Calculated properties

Formula & Symmetry & Case & Theory & Result \\
\hline
Mg2HfMoCo4 & P4/mmm & - & r2SCAN & shear modulus 82 GPa; E-modulus 206 GPa \\
Cu2VO5 & Pnnm & - & r2SCAN & formation energy -1.44 eV per atom \\
Cu$_{2}$IrTi & Pnma, no. 62 & - & r2SCAN & formation energy -0.39 eV per atom \\
FeMn$_{2}$V$_{3}$ & Pm, no. 6 & - & r2SCAN & formation energy 0.00 eV per atom \\
quadruple perovskite Fe$_{4}$Cu$_{3}$NdO$_{12}$ & - & - & r2SCAN+U & altermagnetic (AM) stabilisation energy ΔE = min(E$_{non}$-AM) − min(E$_{AM}$) -54.4 meV per magnetic atom \\
V$_{2}$SiSe$_{5}$ & P$\bar{1}$, no. 2 & - & r2SCAN+rVV10 & V/N 21.2 Å3/atom \\
TiGeMoO$_{6}$ & P$\bar{4}$2$_{1}$m, no. 113 & - & HSE06 & largest atomic magnetic moment 1.07 μB; saturation magnetization 0.00 T; energy of the lowest non-ferromagnetic order relative to the ferromagnetic state -2 meV per magnetic atom \\
Rh$_{4}$LaSi$_{4}$ & I4/m, no. 87 & - & r2SCAN & crystal density 7.17 g/cm3; formation energy with respect to competing phases 195 meV per atom; cohesive energy (E$_{coh}$) 5.74 eV per atom; DOS at E$_{F}$ 0.50 per eV per atom \\
MnCr$_{2}$ & P$\bar{3}$m1, no. 164 & (01$\bar{1}$1) surface plane & r2SCAN+rVV10 & work function 4.80 eV \\
SnCoO$_{3}$ & P6$_{3}$mc, no. 186 & - & r2SCAN+U & V/N 11.7 Å3/atom \\
Nb4VCo3N & R-3m & - & PBEsol & V/N 13.0 Å3/atom \\
GeV$_{2}$S$_{5}$ & P2$_{1}$/m, no. 11 & - & r2SCAN+rVV10 & crystal density 3.59 g/cm3; formation energy with respect to competing phases 19 meV per atom; cohesive energy (E$_{coh}$) 4.58 eV per atom \\
PtHg & P4/mmm & - & r2SCAN & magnetization M 0.00 Bohr magnetons per atom \\
TiW4Ir3 & P-6m2 & - & r2SCAN & crystal density 18.64 g/cm3; cohesive energy (E$_{coh}$) 7.34 eV per atom; DOS at E$_{F}$ 0.672 per eV per atom \\
MgTi5Cr6Ge6 & Amm2 & - & r2SCAN & bulk modulus B 111 GPa \\
AgCoAs & P2$_{1}$/c, no. 14 & - & r2SCAN+rVV10 & magnetization M 0.06 Bohr magnetons per atom \\